compound; symmetry; system; method; remark; result
SiH2I2/IrSi(011) (b < a < c setting, Si-terminated) with 5.1 F/nm² preadsorbed; -; supercell area of 1.57 nm²; rev-vdW-DF2; "this method missed its lab check on clean surfaces; it may split as it lands"; chemisorption or physisorption energy (negative if bound) -0.91 eV
rutile TiO2; P42/mnm; Mg on Ti's site next to a vacancy of O, charge -1, spin 1/2, about C1 symmetry, nucleus: Ti with 6 O at 1.91 to 2.03 Å, 3.53 Å from the atom with the most spin, mean of 2 alike; r2SCAN on HSE06 geometries; not checked against measurements; e²qQ/h of ⁴⁷Ti -13.5 MHz
amorphous Al2O3; -; one triplet O2 molecule, at one cell's bottleneck, centred 1.63 Å from the nearest atom of the undisturbed glass, closest contact O to Al 1.92 Å; r2SCAN+rVV10; "not checked against measurements; a learned potential made the glass; bonds of the glass change; the search can miss sites where the gas takes an electron or reacts; for the intact gas, which may also react with the glass; the gas reacts beyond the saddle; the gas is partly an ion, which semilocal DFT favours; some of the gas's spin passes to the glass; a lower path may be missing"; "percolation barrier for permeation through the glass, measured from the free gas 4.72 eV; E_TS − E_min for diffusion (TS: highest point of the easiest path through the glass, min: lowest-energy site) 4.21 eV; ZPVE contribution to the permeation energy barrier 0.05 eV"
amorphous oxide of In and Ga in the atomic ratio 1:1; -; In atom (bonded to 6 O at 2.07 to 2.45 Å), quenched, defect-free, sample ID 7; HSE06 on r2SCAN geometries; "such values missed their lab check, which had only other elements; a learned potential made the glass"; ¹¹⁵In C_Q 218 MHz
interstitial N2 in an amorphous In–Ga–Zn oxide with atomic ratio In:Ga:Zn = 2:2:1; -; at a void-edge site hosting molecular N2 at q = 0, neither N coordinated to a metal, E_F = E_C, N2 gas reference; DD-PBE0; "a learned potential made the glass; not checked against measurements; without dispersion; one site in one model; includes a lasting rearrangement of the glass"; defect formation energy, q = 0 1.18 eV
gas-phase ligand-exchange reaction Ir(CH2CHCH2)(CO)3 + SiH3N(CH3)2 → Ir(N(CH3)2)(CO)3 + SiH3CH2CHCH2; -; -; CCSD(T)//ωB97X-D3(BJ); not checked against measurements; enthalpy of reaction at 298 K 84.8 kJ/mol
bare Si(100) in the p(2×2) buckled-dimer reconstruction; -; "C atom (in C5H5Mg; bonded to H, 2 C and Mg; one of 5 alike) of the adsorbed product of the step MgCp2 → Mg(C5H5)* + C5H5*, adsorbate coverage of 0.85 per nm²"; r2SCAN on r2SCAN+rVV10 geometries; the product may have lower forms; "ground-state Bader charge of C -0.13 e; Bader atomic charge q(C) in the core-hole final state, hole charge counted -1.28 e; Bader electrons gained by the adsorbate upon core-hole creation (overestimates the charge transfer) 0.18; max–min spread in initial-state C 1s chemical shifts among like atoms 0.08 eV"
interstitial H near the Si(001)/Si3N4 interface; -; 0.4 Å from interface 1 in a-Si3N4, bonded to 1 N for q = +1 and to 1 Si for q = -1; HSE06; "one site in one model; its rebonding leaves an atom further out short of a bond; this method missed its lab check"; isotropic HFCC (29Si) of the atom with the largest spin population, charge state 0 -276.9 MHz
amorphous InGaZnO4 with a low mass density of 5.53 g cm⁻³; -; "In atom (neighbours O at 2.11, 2.14, 2.16, 2.26, 2.27 and 2.35 Å; nearest metal Zn at 3.00 Å; 5.82 Å from the defect) at an O vacancy holding one H (charge 0; as H on metal; the missing O was bonded to 1 Ga and 2 Zn; nearest metals Zn at 1.6 Å, Zn at 1.8 Å, Ga at 2.2 Å, Zn at 3.3 Å and Ga at 3.3 Å)"; r²SCAN; "a learned potential made the glass; this form is never the stable one in HSE06"; "spin-up minus spin-down s-electron count in the atomic PAW sphere 0.002 electrons; n_p↑ − n_p↓ within the atomic PAW sphere 0.001 electrons; d component of the site-projected spin magnetisation (PAW sphere) 0.001 electrons"
(0001) surface of InN, hydrogen-terminated away from the reaction site; -; "reaction H2O(g) + Cl* → OH* + HCl(g) (exchange with a surface group; the molecule's H atom bonds to the surface group's Cl atom, and the rest of the molecule stays on the surface) at a surface In atom, three-quarters of the surface atoms H-terminated, an adjacent In among them, A = 1.30 nm² per cell"; rev-vdW-DF2//r2SCAN+rVV10; "not checked against measurements; no saddle was found"; activation barrier from the adsorbed state 1.87 eV
loss of one H atom from adsorbed SiH(CH3)3 to the Mo(110) surface, leaving Si(CH3)3* and H*, at a N(CH3)2 precoverage of 4.5 per nm²; -; supercell area of 1.12 nm²; optB88-vdW//rev-vdW-DF2; "the same calculation in rev-vdW-DF2 missed its lab check on clean surfaces' barriers; the layer rearranges into a higher form than its reference, and a lower one may exist; the clean surface's value is doubtful"; TS energy shift, covered minus clean surface, gas-referenced 1.17 eV
amorphous Ga-Zn oxide (Ga:Zn = 5:1); -; "Ga atom (bonded to 5 O; 3.51 Å from the defect) at interstitial H (charge -1; as a hydroxyl; nearest metals Zn at 2.5 Å, Ga at 2.5 Å, Ga at 2.6 Å, Ga at 2.6 Å and Ga at 2.8 Å)"; r²SCAN; "such values missed their lab check; a learned potential made the glass; metals trap two of the electrons"; "gallium-71 quadrupolar coupling C_Q 17.5 MHz; asymmetry η_Q of the quadrupole coupling tensor 0.12"
Co; Fm-3m; P migration by the interstitial mechanism, ferromagnetic, under 1 bar of P2, as if the solution stayed dilute and no compound formed; PBEsol + harmonic transition-state theory on rescaled RPBE geometries and vibrations; not checked against measurements; "base-10 logarithm of the permeability in atoms per meter per second at 100 °C 2.1; base-10 logarithm of the permeability in atoms per meter per second at 400 °C 9.4; base-10 logarithm of the permeability in atoms per meter per second at 800 °C 12.8"
Ge(110), with one H on each top Ge atom; -; etch step (*Ge)(*GeH)2Ge(NH2) + HF(g) → (*Ge)(*GeH)GeF(NH2) + *GeH2 (HF breaking the Ge-Ge chain bond), 1.36 nm² cell; transition-state theory on HSE06-D3(BJ)//r2SCAN+rVV10 with a ωB97M-V cluster correction; r2SCAN+rVV10 missed its lab check on barriers; "base-10 logarithm of the reaction rate in s⁻¹ per unoccupied site, starting from the gaseous reactant at 1 Torr and 25 °C -29.2; base-10 logarithm of the reaction rate in s⁻¹ per unoccupied site, starting from the gaseous reactant at 1 Torr and 250 °C -15.6; base-10 logarithm of the reaction rate in s⁻¹ per unoccupied site, starting from the gaseous reactant at 1 Torr and 600 °C -8.2; log10 of the rate constant in s⁻¹ for reaction from the adsorbed state at 25 °C -27.8; log10 of the rate constant in s⁻¹ for reaction from the adsorbed state at 250 °C -10.4; log10 of the rate constant in s⁻¹ for reaction from the adsorbed state at 600 °C -1.1"
WS2; -; recoiling W atom, 2H phase, PKA bonded to 6 S atoms, 150-atom cell at 0 K, r2SCAN+rVV10 lattice constants, PKA launched ~3° off [0001] and 48° from the vector to a bonded neighbour, aimed 0.2 Å wide of the S atom 4.7 Å in front; r2SCAN molecular dynamics; "not checked against measurements; not every stronger kick left damage; from the kinematics of one head-on collision with a free atom"; "lowest H ion impact energy that can deliver the threshold recoil for any residual damage 691 eV; lowest He ion impact energy that can deliver the threshold recoil for any residual damage 180 eV; lowest B ion impact energy that can deliver the threshold recoil for any residual damage 71.5 eV; lowest F ion impact energy that can deliver the threshold recoil for any residual damage 44.2 eV; lowest Ar ion impact energy that can deliver the threshold recoil for any residual damage 25.6 eV; lowest As ion impact energy that can deliver the threshold recoil for any residual damage 18.2 eV"
wurtzite Al0.67Sc0.33N(0001) capacitor with short-circuited W(110) electrodes; -; 8 cation planes thick, ordered alloy with zigzag chains of the rarer cation, bcc W strained to fit the film, abrupt single-domain model, with 1 N added for each outermost cation at its top interface, polarized away from the top interface; r2SCAN+rVV10; "not checked against measurements; an electrode reconstructed; includes any change in the interface's reconstruction"; formation energy with respect to the stoichiometric interface and N2 at 0 K, without corrections -0.59 eV per N added
hydroxylated wurtzite ZnO(0001) surface with 5.6 OH per nm² in bridge sites; -; "Cl atom (bonded to Al, and to Zn of the surface; Cl-Al 2.46 Å, Cl-surface Zn 2.63 Å) of intact adsorbed AlCl3, adsorbate coverage of 0.92 per nm²"; r2SCAN+rVV10; "the slab has an unscreened polarization field; partly dissociated, with a bond stretched by over 18%; at best metastable, as a reacted form is lower; a bond of the surface opens"; height along the surface normal, measured from the adsorbate-free slab's topmost heavy atom 1.5 Å
magnesium and silicon co-doped Al0.67Sc0.33N, rocksalt phase, at 2.08% and 2.08% of the cation sites, respectively; -; fully relaxed Al30Sc16SiMgN48 supercell, one special quasi-random structure; LDA; not checked against measurements; lattice parameter a 4.177 Å
dangling bond on a Ge atom back-bonded to two Ge and one Si, near the interface between SiO2 and unstrained Si0.25Ge0.75(001); -; 0.5 Å into the Si0.25Ge0.75 from interface 2, total charge 0, reaction: Ge• + H2 → Ge-H + H; r2SCAN+rVV10; "one path at one site in one model; the same calculation in HSE06 missed its lab check"; reaction energy for infinitely separated reactants and products 1.44 eV
excess Ag atom in non-crystalline TiO2; -; defect charge +1, energetically preferred site of each cell, arithmetic mean over cells; r²SCAN; "this method missed its lab check; a learned potential made the glass"; d_min(Ag–X), X = any neighbouring atom 2.24 Å
interstitial O in amorphous In-Ga-Zn oxide (In:Ga:Zn = 1:3:6); -; at a site where it rests at charge 0 as a peroxide ion, with O bonded to Zn at 1.92 Å, Zn at 1.95 Å, Zn at 2.24 Å, and O bonded to Zn at 1.98 Å, Zn at 2.10 Å; DD-PBE0; "a learned potential made the glass; not checked against measurements, and a related check on crystals missed; a single hole may be bound too weakly; one site in one model; includes a lasting rearrangement of the glass"; "(0/1-) charge transition level below the CBM 1.92 eV; (1-/2-) charge transition level below the CBM 1.84 eV; acceptor ionization energy (0/1-) 2.02 eV"
reaction SiH2Cl2* → SiH2Cl* + Cl* on Si-terminated tetragonal WSi2(112) precovered with 4.0 N(CH3)2 per nm²; -; supercell area of 1.24 nm²; rev-vdW-DF2; the barrier may be too high, as the path starts above the reactants' lowest state; "Si-Cl bond length in the transition state (breaking bond) 2.26 Å; absolute value of the transition-state imaginary frequency, frozen slab 82 cm^-1; net QTAIM charge on the adsorbate in the transition state -0.42 e; ΔZPE‡ (forward) -0.03 eV"
the gas-phase ion-pair formation e⁻ + LaCl2(NEt2) → LaCl(NEt2)⁺ (rearranged) + Cl⁻ + e⁻; -; -; ωB97M-V//ωB97X-D3(BJ); not checked against measurements; reaction threshold energy from thermochemistry at 0 K 6.77 eV
prereaction complex for gas-phase formation of Ti(NH2)4 and HI from Ti(NH2)3I and NH3 by protonolysis; -; singlet spin state; PBE0-D3(BJ)//ωB97X-D3(BJ); not checked against measurements; relative enthalpy ΔH at 298 K (isolated reactants taken as zero) -42.6 kJ/mol
amorphous In-Zn oxide (In:Zn = 1:1); -; "In atom (bonded to 4 O; to 5 O without the defect; 2.94 Å from the defect) at interstitial H (charge -1; as H on metal; nearest metals In at 1.8 Å, In at 2.7 Å, Zn at 2.9 Å, In at 2.9 Å and Zn at 3.5 Å)"; r²SCAN; "not checked against measurements; a learned potential made the glass; the structure isn't a minimum in HSE06; usually not the lowest form at this charge; without the cell's charged background, about 0.2 eV higher per unit of positive charge; with the core hole its sign may differ"; "initial-state contribution to the In 1s binding energy shift from the average over In atoms in the defect-free film -0.08 eV; initial-state indium 1s core-electron binding energy minus that of the same atom without the defect -0.07 eV"
Zr substituting for one Ta atom at a depth of 0.8 Å in Si-terminated TaSi2(10-12); -; -; BEEF-vdW on rescaled rev-vdW-DF2 geometries; the same calculation in rev-vdW-DF2 missed its lab check on pure metals; "formation energy of substitutional Zr on the Ta site (referenced to the elemental solids) -0.43 eV; segregation energy relative to the equivalent site 4.2 Å below the surface (negative if this site is favored) -0.41 eV"
Au_Zr substitutional defect in amorphous Ru50Zr50; -; avg. over sites; RPBE on r2SCAN geometries; "not checked against measurements; a learned potential made the glass; only 1 site gave a value; sites were chosen for an easy hop of the host's atom"; dopant–vacancy pair binding energy, adjacent Zr vacancy, positive if attractive 0.16 eV
Ge–Si oxidation by HO2⁻(aq) in SiGe modeled as the Ge(SiH3)F2-SiH3 cluster; -; 3 further explicit waters, etchant at 1 mol/L, a second alternative to the lowest path found, multistep oxidation; r2SCAN-D4/SMD//B3LYP-D4; "this method missed its lab check; rough, as a constrained structure stands in for a saddle; ωB97M-V's barriers for Ge and SiGe are far above those from measured etch rates"; ΔG‡ at 25 °C (maximum rise in G from the reactants or any prior minimum) 62.1 kJ/mol
reaction Ir(CH2CHCHCH2)(Cp)* + O* → Ir(CH2CHCHCH2)* + cyclo[CH(O)CHCHCHCH]* on Ir(211); -; -; harmonic transition-state theory on rev-vdW-DF2; "this method missed its lab check on barriers; the path may rise further; a lower minimum lies just before the saddle; only an estimate, as no saddle converged"; "log₁₀(k_1/s⁻¹), forward step, per site with θ = 1 for each adsorbed reactant, T = 200 °C -10.7; log₁₀(k_1/s⁻¹), forward step, per site with θ = 1 for each adsorbed reactant, T = 300 °C -6.6; log₁₀(k_1/s⁻¹), forward step, per site with θ = 1 for each adsorbed reactant, T = 400 °C -3.7"
α-cristobalite SiO2(101) slab bearing 4.9 single silanols (≡Si-OH) per square nanometer of surface; -; band of the antisymmetric C-H stretch of CH3 bonded to C (4 modes per cell) at the reacting site after the step O-H* + SiMe3(NEt2) → O-SiMe2(NEt2)* + CH4, 1.6 nm² surface cell; r2SCAN+rVV10; "not checked against measurements; the product may have lower forms"; IR band intensity per simulation cell (electric field along the surface normal) 18 km/mol
amorphous In-Ga-Zn-O (In:Ga:Zn = 3:2:1); -; "H atom (neighbours In at 1.79 Å (which has 4 O); nearest O at 2.65 and 2.85 Å) at an O vacancy holding one H (charge -1; as H on metal; the missing O was bonded to 2 In, 1 Ga and 1 Zn; nearest metals Ga at 2.1 Å, In at 2.1 Å, Zn at 2.5 Å, In at 2.5 Å and In at 3.6 Å)"; HSE06 on r2SCAN geometries; "such values missed their lab check, which had only other elements; a learned potential made the glass; metals trap two of the electrons, and in HSE06 such forms are almost never as stable as charge +1; includes a lasting rearrangement of the glass"; "quadrupolar coupling C_Q(²H) 0.055 MHz; asymmetry η_Q of the quadrupole coupling tensor 0.03"
reaction MoCp2* + H* → Mo(Cp)* + CpH* on Si-terminated hexagonal MoSi2(10-11); -; -; RPBE//rev-vdW-DF2; "the surface itself rearranges; the path may rise further; only an estimate, as no saddle converged"; ΔE‡ from the separately adsorbed reactants 1.28 eV